First-principles data

At the HISS level, V_Ga near the SiO2/GaN(1-100) interface (3.4 Å into the GaN from interface 2, site bonded to 4 N) (remark: one site in one model; shallow levels aren't counted; the defect moves or rebonds away from this site; a broken-symmetry spin state) shows a stable charge state at the VBM of GaN of 4 e and a charge state with the lowest formation energy for EF at the CBM of GaN of -3 e.

According to r2SCAN+rVV10, initially clean amorphous Al2O3 after adsorption of 9.9 HBr/nm² (1.11 nm^2 surface supercell) (remark: a rebuilt layer, which a real surface needn't reach; one patch of a glass that a learned potential made) has an initial-state mean Bader charge of the surface oxygen atoms that go on to bond 1 added H of -1.72 e, an average Bader charge on surface O atoms with 1 added H, after surface modification of -1.52 e, a dbb(O–Al), mean over intact back bonds, before modification, surface O bonded to 1 added H of 1.781 Å and a final mean length of surviving O–Al back bonds at surface O coordinated by 1 added H of 1.840 Å.

According to DD-RSH-CAM, a phosphorus atom occupying an oxygen lattice site in baddeleyite (ZrO2) (Wyckoff position 4e, coordinated by 3 Zr and 1 O at an average distance of 2.21 Å) has a shortest P–O bond length, q = +7 of 1.55 Å and a displacement of P from the lattice site in charge state +7 of 2.27 Å.

At the HSE06-D3(BJ)//r2SCAN+rVV10 level, the etch step (*Si)(*SiF)2SiF + H(g) → Si-H-Si, with the radical bridging the two atoms whose bond has parted (H• breaking the Si-Si chain bond) on fluorine-terminated silicon (110) with one Si-F bond per top-layer atom (supercell cross-section 1.25 nm²) (remark: its electronic state is in doubt; its k-points omit Γ, so the gap may be too wide) shows a calculated E_LUMO − E_HOMO of the reacted thin slab (surface states counted, any gas product removed) of 0.41 eV, a vacuum-aligned highest occupied level of the product slab, free of gaseous products of -5.31 eV and a vacuum-aligned lowest unoccupied level of the product slab, free of gaseous products of -4.91 eV.

At the r²SCAN level, the aluminum-vacancy pair (Al_{Ti}–V_{O}) in rutile TiO2 (defect charge of +1) (remark: such values missed their lab check, which had only other elements) shows an initial-state chemical shift of the Ti 2p binding energy with respect to the defect-free host, averaged over 2 atoms located 3.0 Å from the center of the defect of 0.14 eV and an initial-state chemical shift of the Ti 2p binding energy with respect to the defect-free host, averaged over 2 atoms located 3.1 Å from the center of the defect of -0.38 eV.

According to DD-r2SCAN, Hf on Al's site next to Zn on Al's site in wurtzite AlN [P63mc] (in its lowest form at each charge) (remark: not checked against measurements) has a V_rel (q = -1, EF = VBM) of 13.1 Å³, a V_rel (q = -1, EF = CBM) of 6.1 Å³, a dE_f/dε_∥ ((001) biaxial strain, tension positive, charge state -1, EF = E_VBM) of -414 meV/%, a strain derivative of the defect formation energy for uniaxial stress along [100] (tensile strain positive), charge state -1, EF at the VBM, minimum over defect orientations of -148 meV/% and a strain coefficient of the formation energy (tension positive) for uniaxial loading along [100] with free lateral relaxation, most positive over orientations, charge -1, Fermi level at EV of -146 meV/%.

According to r2SCAN with semicore states, an O atom (bonded to 3 Ga at 1.86 to 1.92 Å) in amorphous indium gallium oxide with an atomic In:Ga ratio of 1:2 (undefected host, quenched structure no. 8) (remark: such values missed their lab check; a learned potential made the glass) has a ¹⁷O NMR quadrupolar coupling parameter C_Q of 6.01 MHz.

According to HSE06 on r2SCAN geometries, Se-doped In2O3 (Ia-3, 4.17% of O sites substituted, 1.9×10²¹ cm⁻³) (periodic dopants in charge state q = 0, undoped lattice parameters from r2SCAN, w/o SOC) (remark: not checked against measurements) has a calculated mean energy of the lowest Se p level in the gap (above the valence band edge) of 0.46 eV, a calculated bottom of the lowest Se p level in the gap (above the valence band edge) of 0.32 eV, a calculated top of the lowest Se p level in the gap (above the valence band edge) of 0.62 eV, a filling of the lowest Se p level in the gap of 100 % and a share on Se of the lowest Se p level in the gap of 29 %.

At the r²SCAN level, an O atom (bonded to 1 In and 2 Ga; to 1 In, 1 Ga and 1 Zn without the defect; 3.33 Å from the defect) at an O vacancy (charge +2; the missing O was bonded to 1 In, 2 Ga and 1 Zn; nearest metals In at 2.0 Å, Ga at 2.3 Å, Zn at 2.4 Å, Ga at 2.4 Å and In at 2.7 Å) in amorphous In-Ga-Zn-O (In:Ga:Zn = 1:3:2) (remark: not checked against measurements; a learned potential made the glass; includes a lasting rearrangement of the glass; without the cell's charged background, about 0.2 eV higher per unit of positive charge; with the core hole its sign may differ) shows an initial-state O 1s core-level binding energy shift relative to the O average in the defect-free film of -0.31 eV and a ΔEB(O 1s, initial state) with respect to the same site in the defect-free cell of -0.08 eV.

At the LAK on r2SCAN geometries level, Nb-doped MgZnO2 (Pmc2₁), 6.25% Nb_Mg, 1.3×10²¹ cm⁻³ (periodically doped ordered alloy, neutral impurities, r2SCAN cell parameters from before doping, excluding SOC) (remark: not checked against measurements) shows an impurity scattering potential for electrons (rms matrix element times cell volume) at q = 0.74 Å⁻¹ and 1.26 eV from the conduction band edge of 47 eV Å³.

According to HSE, O interstitial near the SiO2/Si3N4 interface (site in a-Si3N4 at 1.5 Å from interface no. 2, coordinated by 3 Si in the +2 state and by 2 Si in the -2 state) (remark: one site in one model; includes a wider rearrangement of the stack; the defect moves or rebonds away from this site; this method missed its lab check) has a spacing of the (q/q−1) and (q+1/q) charge transition levels, U_eff = ε(q/q−1) − ε(q+1/q), at q = +1 of 0.39 eV.

At the r²SCAN level, a Zn atom (with a share of the trapped electrons; neighbours O at 1.95, 2.09 and 2.14 Å; H at 2.18 Å; nearest metal Ga at 2.47 Å; 2.08 Å from the defect) at an O vacancy holding one H (charge -1; as H on metal; the missing O was bonded to 2 Ga and 1 Zn; nearest metals Ga at 1.9 Å, Zn at 2.1 Å, Ga at 2.6 Å, Zn at 3.0 Å and Zn at 3.1 Å) in amorphous gallium zinc oxide with an atomic Ga:Zn ratio of 1:1 (remark: not checked against measurements; a learned potential made the glass; metals trap two of the electrons; without the cell's charged background, about 0.2 eV higher per unit of positive charge; with the core hole its sign may differ) shows an initial-state Zn 1s core-level binding energy shift relative to the Zn average in the defect-free film of 0.62 eV and a ΔEB(Zn 1s, initial state) with respect to the same site in the defect-free cell of 0.44 eV.